DFT results

Crystal; Space group; measured; Theory; Result
ZnHfN2; P3m1; -; DFT (r2SCAN); "ε_inf 7.47; ionic dielectric constant 26.4; index of refraction (n) 2.73; birefringence Δn 0.248; electronic zero-frequency reflectivity R(0) 0.215; clamped-ion polarisability 7.86 Å³ per formula unit"
Li2O2; Immm; -; hybrid DFT (HSE06); "ε_inf 2.55; index of refraction (n) 1.60; birefringence Δn 0.230; electronic zero-frequency reflectivity R(0) 0.053; clamped-ion polarisability 2.74 Å³ per formula unit"
La2GaSbO7; Imma; -; hybrid DFT (HSE06); "ε_inf 4.04; index of refraction (n) 2.01; birefringence Δn 0.032; electronic zero-frequency reflectivity R(0) 0.113; clamped-ion polarisability 17.6 Å³ per formula unit"
K2C2O4·H2O; C2/c; -; DFT (r2SCAN); "ε_inf 2.27; ionic dielectric constant 2.95; index of refraction (n) 1.51; birefringence Δn 0.112; electronic zero-frequency reflectivity R(0) 0.041; clamped-ion polarisability 9.89 Å³ per formula unit"
HfTiO4; I41md; HfTiO4 (orthorhombic, Pbcn): refractive index = 2.2 (film, at 550 nm, annealed, XPS Hf:Ti 0.38:0.62); hybrid DFT (HSE06); "ε_inf 4.99; index of refraction (n) 2.23; birefringence Δn 0.144; electronic zero-frequency reflectivity R(0) 0.146; clamped-ion polarisability 9.39 Å³ per formula unit"
double perovskite Ba2MnWO6; -; -; hybrid DFT (HSE06); "ε_inf 4.36; index of refraction (n) 2.09; birefringence Δn 0.000; electronic zero-frequency reflectivity R(0) 0.124; clamped-ion polarisability 17.5 Å³ per formula unit"
AgNiO(AsO4); P-1; -; hybrid DFT (HSE06); "ε_inf 6.71; index of refraction (n) 2.59; birefringence Δn 1.178; electronic zero-frequency reflectivity R(0) 0.196; clamped-ion polarisability 15.0 Å³ per formula unit"
Sr2Ta2O7; C2/m; -; hybrid DFT (HSE06); "ε_inf 2.96; index of refraction (n) 1.72; birefringence Δn 0.068; electronic zero-frequency reflectivity R(0) 0.070; clamped-ion polarisability 18.5 Å³ per formula unit"